{"compound": "conversion of surface-bound SiH₃OC(CH₃)(CHC(CH₃)(O)) to surface-bound SiH₂OC(CH₃)(CHC(CH₃)(O)) plus one H adatom on the silicon-terminated (011) face of MnP-type RhSi (b the shortest axis, c the longest)", "method": "optB88-vdW//rev-vdW-DF2", "remark": "not checked against measurements; a lower, chelated state may have been missed", "reaction energy (each species adsorbed separately) [eV]": -1.41}
{"compound": "cubic diamond (C)", "system": "point defect Feᵢ, q = +1, S = 1/2, no scattering by free electrons or holes", "method": "PBEsol (partly with r2SCAN force constants) + T-matrix and Boltzmann transport", "remark": "the same calculation in r2SCAN missed its lab check on dopants that give free carriers; leaves out scattering by the defect's spin or reorientation; from a small supercell, whose images affect the defect strongly", "threshold defect concentration (lowering the lattice thermal conductivity at 300 K by 10%) [cm⁻³]": 9.1e+17, "threshold defect concentration (lowering the lattice thermal conductivity at 300 K by 50%) [cm⁻³]": 1.2e+19}
{"compound": "gas-phase dissociative ionization e⁻ + RuEt(CO) → RuEt⁺ (rearranged) + CO + 2 e⁻", "method": "PBE0-D3(BJ)//ωB97X-D3(BJ)", "remark": "not checked against measurements", "thermochemical threshold energy at 0 K [eV]": 9.15}
{"compound": "Al/Sc-terminated Al₃Sc(111) with adsorbed CHNH", "method": "rev-vdW-DF2", "shortest bond from adsorbate C to surface Al [Å]": 1.98, "shortest bond from adsorbate C to surface Sc [Å]": 2.39, "shortest bond from adsorbate N to surface Al [Å]": 1.94, "shortest bond from adsorbate N to surface Sc [Å]": 2.32, "C-H bond length within the adsorbate [Å]": 1.10, "C-N bond length within the adsorbate [Å]": 1.38}
{"compound": "H₂O(a) → OH(a) + H(a) on the W(110) facet", "method": "RPBE//rev-vdW-DF2", "remark": "not checked against measurements", "reaction energy (each species adsorbed separately) [eV]": -1.08}
{"compound": "aqueous [Ti(C₃H₄O₃)(OH)₂(H₂O)₂] complex", "system": "octahedral, singlet, ligand bound by 1 alcohol O and 1 carboxyl O; ligand, in any protonation state: L-lactate", "method": "B3LYP-D4/C-PCM with 12 explicit outer waters", "mean bond length from Ti to the ligand's alcohol O [Å]": 1.844, "mean bond length from Ti to the ligand's carboxyl O [Å]": 2.086, "mean bond length from Ti to hydroxide [Å]": 1.856, "mean bond length from Ti to water [Å]": 2.135, "number of hydrogen bonds donated to the outer waters": 5, "number of hydrogen bonds accepted from the outer waters": 5}
{"compound": "gas-phase dissociative electron attachment e⁻ + InMe(NCO) → In(NCO) + CH3⁻", "method": "B2GP-PLYP-D3(BJ)//ωB97X-D3(BJ)", "remark": "not checked against measurements", "thermochemical threshold energy at 0 K [eV]": 0.59}
{"compound": "alpha-Al₂O₃", "space_group": "R3̄c, no. 167", "system": "C(O)–V(O) center, ground-state configuration in each charge state", "method": "HSE06 hybrid DFT", "remark": "the supercell may bias an open shell's anisotropy; not checked against measurements", "slope of the formation energy with tensile biaxial strain in the (001) plane (charge +1, Fermi level at the valence band top) [meV/%]": -173, "slope of the formation energy with tensile strain under uniaxial stress along [100] (charge +1, Fermi level at the valence band top, minimum over orientations) [meV/%]": -96, "slope of the formation energy with tensile strain under uniaxial stress along [100] (charge +1, Fermi level at the valence band top, maximum over orientations) [meV/%]": -30}
{"compound": "pair of neutral Rh and W atoms in vacuum", "system": "lowest electronic state found, relative to the separated-atom limit", "method": "scalar-relativistic MP2", "remark": "not checked against measurements", "interaction energy (0.9 Å apart) [eV]": 377.4}
{"compound": "gaseous VH2", "system": "name: vanadium dihydride", "method": "ωB97X-D3(BJ)", "harmonic wavenumber (mode 1 of 3 in ascending order) [cm-1]": 546, "harmonic wavenumber (mode 2 of 3 in ascending order) [cm-1]": 1607, "harmonic wavenumber (mode 3 of 3 in ascending order) [cm-1]": 1657}
{"compound": "antipolar orthorhombic (Pbca) Hf0.5Zr0.5O2 with Sb on 6.25% of the cation sites and compensating vacancies on 1.56% of the O sites", "system": "stress-free, one quasi-random Hf15Zr15Sb2O63 cell", "method": "r2SCAN+rVV10", "effective coordination number of O": 3.4, "mean bond length of O [Å]": 2.141}
{"compound": "amorphous indium gallium zinc oxide with an atomic ratio of In:Ga:Zn = 2:1:1", "system": "In atom (bonded to 5 O and 1 H; to 6 O without the defect; 2.01 Å from the defect) at an O vacancy holding one H (charge +1; as H on metal; the missing O was bonded to 1 In and 2 Ga; nearest metals Ga at 1.8 Å, In at 2.0 Å, Ga at 2.7 Å, Zn at 3.2 Å and In at 3.3 Å)", "method": "LAK on r2SCAN geometries", "remark": "such values missed their lab check, which had only other elements; a learned potential made the glass", "quadrupole coupling C_Q of ¹¹⁵In [MHz]": -320}